{"formula": "Zn3InAlSe6", "sg": "R3, #146", "xc": "r2SCAN", "mean atomic volume [A^3/atom]": 24.8}
{"formula": "GdNiIn4Ge2", "sg": "R-3m", "xc": "PBEsol", "mean atomic volume [A^3/atom]": 22.0}
{"formula": "Ti3Ru5", "sg": "P4/mmm, #123", "xc": "r2SCAN", "mean atomic volume [A^3/atom]": 14.3}
{"formula": "Cs2LiYI6", "sg": "Fm-3m, #225", "xc": "PBEsol", "mean atomic volume [A^3/atom]": 40.9}
{"formula": "Sr2RhFeSi2", "sg": "P-4m2, #115", "xc": "r2SCAN", "mean atomic volume [A^3/atom]": 24.4}
{"formula": "Pd2NiSi2", "sg": "P3m1, #156", "xc": "PET-OMat-S (machine-learned potential)", "mean atomic volume [A^3/atom]": 15.6}
{"formula": "Hf2Zr2Al3", "sg": "P6/mmm, #191", "case": "+2% biaxial strain in the (0001) plane", "xc": "r2SCAN", "mean atomic volume [A^3/atom]": 20.0}
{"formula": "MgGeP2", "sg": "I-42d", "case": "at 1.5 GPa", "xc": "HSE06", "mean atomic volume [A^3/atom]": 21.5}
{"formula": "MoAsF6", "sg": "R-3, #148", "xc": "MACE-MPA-0 (machine-learned potential)", "mean atomic volume [A^3/atom]": 15.7}
{"formula": "In4Ga2P5As", "sg": "P3m1", "case": "+3% uniaxial strain along [1-100]", "xc": "PET-MAD-S 1.6 (machine-learned potential)", "mean atomic volume [A^3/atom]": 24.7}
{"formula": "Na2AgBiS4", "sg": "I-4, #82", "xc": "PBEsol", "mean atomic volume [A^3/atom]": 27.0}
{"formula": "CaYPTe", "sg": "R3m, #160", "xc": "PBEsol", "mean atomic volume [A^3/atom]": 26.3}